r2SCAN ΔSCF on r2SCAN+rVV10 geometries run on low-cristobalite SiO2 (101) facet terminated by single silanols at 4.9/nm², surface O atom (bonded to H and Si, and to W of the adsorbate; donating an H bond to O; 0.1 Å below the adsorbate-free surface's top heavy atom) beside the adsorbed product of the step O-WCl4* + H2O → O-WCl3(OH)* + HCl (earlier: WCl5 binds at O-H and loses Cl as HCl), coverage = 0.61/nm2 (remark: its lab check passed, but had no case like this; the product may have lower forms) finished: binding energy E_b of the oxygen 1s level with respect to the vacuum level of the surface without adsorbates (calibrated to one measured line) = 539.25 eV, O 1s CLS relative to the substrate component = 1.28 eV, initial-state component of the O 1s binding energy shift with respect to the substrate line = 1.34 eV, ΔBE_final(O 1s) vs. substrate peak = -0.06 eV
r2SCAN+rVV10 run on initially bare wurtzite-structure ZnO(10-10) in which each of 0.7 O per nm² has been replaced by 2 F, cell area 1.34 nm² finished: slab VBM vs. vacuum = -6.16 eV, conduction band edge position of the slab vs. vacuum = -4.88 eV
PBE0-D3(BJ)//ωB97X-D3(BJ) run on the reactant complex of the gas-phase ligand exchange Cu(acac)2 + SiH3N(CH3)2 → Cu(N(CH3)2)(acac) + SiH3OC(CH3)(CHC(CH3)(O)), doublet; acac: acetylacetonate (remark: not checked against measurements) finished: enthalpy change from the free reactants at 298 K = -41.5 kJ mol⁻¹
DFT (r2SCAN) run on alpha-Al2O3 in R-3c, N on O's site next to a vacancy of Al, charge +4, C1 symmetry finished: minimum N-O bond distance at the defect site = 1.197 angstrom, net integrated spin magnetization = 0 μ_B
r2SCAN+rVV10 run on single Cd atom on freestanding pristine monolayer 1H-MoTe2, transition state for permeation through the layer finished: normal distance to the central plane of the 2D layer = 4.84 angstrom, electrons lost by Cd according to Bader charge analysis = 0.04 e, Cd magnetic moment (Hirshfeld) = 0.00 μ_B, net spin magnetization = 2 μ_B, nearest-neighbour Cd–Te distance = 3.68 angstrom, E_def(sheet) = 2.98 eV
B2GP-PLYP-D3(BJ)//ωB97X-D3(BJ) run on gas-phase dissociative electron attachment e⁻ + Mo(NtBu)2(OH) → Mo(NtBu)2⁻ + OH (remark: not checked against measurements) finished: thermochemical threshold E_th(0 K) = 3.76 eV
PBEsol ΔSCF on r2SCAN+rVV10 geometries run on Ru(0001) with 1 ML of H in fcc sites, F atom (in HF, which has no bond to the surface; bonded to H) of reacted XeF2 (split into Xe (with no bond to the surface), F (on Ru) and HF (with H from the slab, with no bond to the surface)), coverage = 0.99/nm2 (remark: not checked against measurements; other products may be lower) finished: F 1s binding energy shift relative to F bonded to Xe in gas-phase XeF2 (work function of the adsorbate-free surface added) = -0.83 eV
HSE06 on r2SCAN geometries run on a-InGaZnO4 (low density, 4.75 g/cc), O atom (bonded to 1 In and 2 Ga; 2.45 Å from the defect) at an O vacancy (charge 0; the missing O was bonded to 1 In and 2 Ga; nearest metals Ga at 1.5 Å, In at 1.9 Å, Ga at 2.7 Å, Zn at 3.2 Å and Zn at 3.3 Å) (remark: such values missed their lab check; a learned potential made the glass) finished: C_Q(¹⁷O) = 5.52 MHz
HSE06 on r2SCAN geometries run on a-InGaZnO (In:Ga:Zn = 1:3:6), O atom (bonded to 1 Ga and 2 Zn; 2.83 Å from the defect) at an O vacancy holding one H (charge +1; as H on metal; the missing O was bonded to 2 Ga and 2 Zn; nearest metals Ga at 1.8 Å, Ga at 2.3 Å, Zn at 2.3 Å, Zn at 2.5 Å and Zn at 3.2 Å) (remark: such values missed their lab check; a learned potential made the glass) finished: C_Q(¹⁷O) = 5.04 MHz
DFT (r2SCAN) run on beta-Si3N4, (H_i–Al_Si) defect complex, net charge 0 e (remark: such values missed their lab check) finished: N 1s initial-state CLS (binding-energy scale, perfect-crystal reference) of one atom at a distance of 2.7 Å from the defect centre = -0.85 eV, N 1s initial-state CLS (binding-energy scale, perfect-crystal reference) of one atom at a distance of 2.9 Å from the defect centre = 0.20 eV, N 1s initial-state CLS (binding-energy scale, perfect-crystal reference) of one atom at a distance of 3.3 Å from the defect centre = 0.20 eV, Si 2p binding-energy shift from the defect-free crystal in the initial-state approximation (average of 2 atoms 3.3 Å from the defect center) = 0.22 eV, Si 2p initial-state CLS (binding-energy scale, perfect-crystal reference) of one atom at a distance of 3.6 Å from the defect centre = -0.27 eV, Si 2p initial-state CLS (binding-energy scale, perfect-crystal reference) of one atom at a distance of 3.7 Å from the defect centre = -0.29 eV
PBE0-D3(BJ)//ωB97X-D3(BJ) run on gas-phase dissociation MoCpMe(CO) → MoCp(CO) + CH3 (remark: not checked against measurements; a ground state's spin is unsure) finished: bond dissociation energy at 0 K = 2.39 eV
transition-state theory with Eckart tunneling on ωB97M-V//ωB97X-D3(BJ) run on the gas-phase silylation Ta(CH3)3Cl2 + SiH4 → Ta(SiH3)(CH3)3Cl + HCl (remark: not checked against measurements) finished: log10 of the per-collision reaction probability at 100 °C in the high-pressure limit = -30.4, log10 of the per-collision reaction probability at 200 °C in the high-pressure limit = -24.7, log10 of the per-collision reaction probability at 300 °C in the high-pressure limit = -20.9, log10 of the per-collision reaction probability at 400 °C in the high-pressure limit = -18.2
a collision-limit estimate on ωB97M-V//PBE0-D3(BJ) run on the gas-phase reaction Ru(allyl)2 → Ru(allyl) + allyl (remark: not checked against measurements; unsure, as CCSD(T) disagrees; a ground state's spin is unsure) finished: log₁₀ of the upper-bound high-pressure-limit rate coefficient in s⁻¹ at 200 °C = -13.5, log₁₀ of the upper-bound high-pressure-limit rate coefficient in s⁻¹ at 300 °C = -7.7, log₁₀ of the upper-bound high-pressure-limit rate coefficient in s⁻¹ at 400 °C = -3.6
rev-vdW-DF2 run on OH-covered monoclinic HfO2(-111) (2.3 terminal OH nm⁻², 2.3 bridging OH nm⁻²), band of the antisymmetric Mo-C stretch of C bonded to Mo and O (mixed with the skeletal bend at Hf bonded to seven O; the higher in wavenumber of 2 such; 2 modes per cell) at the reacting site after the step Mo(CO)6 → Mo(CO)5* + CO, simulation cell of 1.3 nm² (remark: not checked against measurements; the product may have lower forms) finished: infrared intensity I_⊥ (per cell, field perpendicular to the surface plane) = 7.2 km/mol
scalar-relativistic PBE0 run on Sc + Te system (two neutral atoms in free space), lowest state found, referenced to the free atoms (remark: not checked against measurements) finished: interaction energy at a separation of 0.6 Å = 1047.4 eV, interaction energy at a separation of 0.7 Å = 617.4 eV, interaction energy at a separation of 0.8 Å = 389.9 eV, interaction energy at a separation of 0.9 Å = 258.4 eV, interaction energy at a separation of 1 Å = 175.4 eV, interaction energy at a separation of 1.1 Å = 119.4 eV
HSE06 on r2SCAN geometries run on amorphous In-Ga-Zn oxide (In:Ga:Zn = 10:1:1), O atom (bonded to 4 In; 3.56 Å from the defect) at interstitial H (charge -1; as H on metal; nearest metals In at 1.9 Å, In at 2.3 Å, In at 2.9 Å, Ga at 3.1 Å and Ga at 3.4 Å) (remark: such values missed their lab check; a learned potential made the glass; usually not the lowest form at this charge) finished: C_Q(¹⁷O) = 1.85 MHz
RPBE//rev-vdW-DF2 run on RuSi in Pm-3m, (210) facet, outer planes as cut: Ru/Si/Ru/Si at depths of 0.0/0.7/1.3/2.0 Å (remark: not checked against measurements) finished: workfunction = 4.1 eV
PBEsol ΔSCF on r2SCAN+rVV10 geometries run on bare, unpassivated (101) surface of the anatase polymorph of TiO2, F atom (in F5Mo; bonded to Mo, and to Ti of the surface; one of 2 alike) of reacted MoF6 (split into F5Mo (on O and Ti) and F (on Ti)), coverage = 0.86/nm2 (remark: its lab check passed, but had no case like this; other products may be lower) finished: binding energy E_b of the fluorine 1s level with respect to the vacuum level of the surface without adsorbates (calibrated to one measured line) = 690.75 eV
r2SCAN + Boltzmann transport with a constant mean free path run on hcp Mg in P63/mmc, after r2SCAN structural relaxation (remark: this method missed its lab check; the bands' parts of the mean Hall coefficient nearly cancel, so unequal scattering could change even its sign) finished: n_H(295 K) from the magnitude of the mean Hall coefficient = 78.6 ×10²² cm⁻³, carrier Hall mobility normalised to a mean free path of 1 nm at 295 K = 0.0759 cm²/(V s)
r2SCAN+rVV10 with PBEsol's Born charges and ε∞ run on perovskite SrHfO3, (001) film at +1% biaxial strain, space group Pnma, pseudocubic axes a ≤ b, single domain at 0 K and fixed strain (remark: not checked against measurements) finished: smallest principal component of the static permittivity tensor = 26.7, median eigenvalue of the static permittivity tensor ε_s = 27.4, largest eigenvalue of the static dielectric tensor = 34.6
DFT (PBEsol) run on a single W adatom on Si(100)-(2×1), with one H on each dimer atom, including any reaction with the surface (remark: the same calculation in r2SCAN+rVV10 missed its lab check; an atom lies within the surface; it reacts with the surface, and a lower structure may well be missing) finished: −E_ads, relative to the free atom (positive for stable adsorption) = 5.39 eV
optB88-vdW//rev-vdW-DF2 run on reaction of adsorbed MoO2Cl2 with adsorbed BH2 to form adsorbed MoO2Cl and BH2Cl on Mo(110) (remark: the same calculation in rev-vdW-DF2 missed its lab check; no saddle was found on the path) finished: barrier along the proposed path, relative to the separately adsorbed reactants = 1.05 eV
r2SCAN+rVV10 on rescaled rev-vdW-DF2 geometries run on single Zn-for-Si substitution in the top atomic layer of the Si-terminated (112) facet of tetragonal-phase MoSi2 (remark: the same calculation in rev-vdW-DF2 missed its lab check on pure metals) finished: substitution energy of Zn for Si relative to bulk Zn and bulk Si = 0.15 eV, E_seg (vs. equivalent site 4.4 Å deep, negative when this site is preferred) = -1.03 eV
optB88-vdW//rev-vdW-DF2 run on CH3CH2C(O)CHCHCHCH* dissociation to CH3CHC(O)CHCHCHCH* + H* at the (111) surface of rhodium (remark: not checked against measurements) finished: reaction energy at infinite separation of the adsorbed species = -0.32 eV
r2SCAN+rVV10 run on bare W(110), reaction Hf(NMe2)4 → Hf(NMe2)3* + NMe2* (Hf(NMe2)4 = tetrakis(dimethylamido)hafnium) at a full inhibitor layer of pyridine (bound by pyridine → C5H4N* + ½ H2; 4.7 per nm²), less one molecule per cell,, 1.48 nm² cell (remark: the inhibitors move aside, over an unknown barrier) finished: Hf–N distance of the forming or breaking bond in the activated complex = 2.66 angstrom, N–W distance of the forming or breaking bond in the activated complex = 2.21 angstrom
r2SCAN-D4/SMD//B3LYP-D4 with no outer waters run on aqueous conversion of [Zn(C2H4N4)(H2O)5]²⁺ (octahedral, singlet, ligand bound by 1 ring N, protonated at ring N) to [Zn(C2H4N4)(H2O)4]²⁺ (trigonal bipyramidal, singlet, ligand bound by 1 ring N, protonated at ring N), balanced by liquid water; ligand, in any protonation state: 3-amino-1,2,4-triazole (remark: not checked against measurements) finished: standard Gibbs energy change at 25 °C = 10.2 kJ mol⁻¹
DFT (r2SCAN) run on rutile SnO2, (Vac_O–N_O) defect complex, net charge +1 e finished: average partial charge from Bader analysis of 2 tin atoms 1.7 Å away from the defect center = 2.38 e, average partial charge from Bader analysis of 4 oxygen atoms 2.6 Å away from the defect center = -1.28 e, atoms-in-molecules (AIM) charge of one tin atom 3.4 Å from the defect's center = 2.52 e, atoms-in-molecules (AIM) charge of one tin atom 3.6 Å from the defect's center = 2.46 e, average partial charge from Bader analysis of 4 oxygen atoms 3.8 Å away from the defect center = -1.26 e, average partial charge from Bader analysis of 3 oxygen atoms 4.0 Å away from the defect center = -1.29 e
transition-state theory on rev-vdW-DF2//r2SCAN+rVV10 run on bare WC(0001), ending in W, bis(ethylcyclopentadienyl)ruthenium adsorbed on a full inhibitor layer of aniline (bound by aniline → C6H6N* + ½ H2; 3.4 per nm²), less one molecule per cell,, 0.88 nm² cell, gas at 10 Pa (remark: not checked against measurements; crowded by its periodic images; with estimated vibrations) finished: log₁₀ of the equilibrium fractional surface coverage of the undissociated molecule at 250 °C, reactions excluded = -3.5
CCSD(T)//ωB97X-D3(BJ) run on gas-phase reaction between MoO2F2 and HCl yielding the addition product MoO(OH)ClF2 (remark: not checked against measurements; part of the path wasn't followed, so the barrier may be higher; its basis overbinds saddles with such heavy atoms, so the barrier is probably too low) finished: activation enthalpy ΔH‡ at 298 K for the singlet pathway from isolated reactants = 58.8 kJ mol⁻¹
r2SCAN+rVV10 run on AlMe2(OiPr) adsorbed on bare cubic TaN(100), distorted, not dissociated, surface concentration 0.65E14 cm-2 (remark: the thin slab distorts; the surface is metastable, as it has a lower form) finished: net QTAIM charge of the adsorbate = 0.09 e, change in work function on adsorption (ΔΦ) = -0.25 eV
r2SCAN+rVV10 run on InF3(01-12), ligand transfer F* + Hhfac → hfac* + HF, which hands hfac to a top In atom (originally bonded to 6 F), 1.17 nm² cell (remark: the product has a lower form) finished: zero-point vibrational energy correction to the overall reaction energy, separated reactants to separated products = -0.11 eV
LAK on r2SCAN geometries run on 4H-SiC (P63mc) with As on 1.56% of the C sites (7.6×10²⁰ cm⁻³), periodic array of neutral dopants, site beside 4 Si (hexagonal), at the undoped r2SCAN lattice, site symmetry 3m, no spin-orbit coupling (remark: the same calculation in HSE06 missed its lab check; another form is close in energy, and other methods may prefer it) finished: electron effective mass from the plasma frequency (undoped host, rigid bands, same n) = 0.433 m₀, unscreened plasma energy of the undoped host in the rigid-band approximation at the same electron concentration = 1.55 eV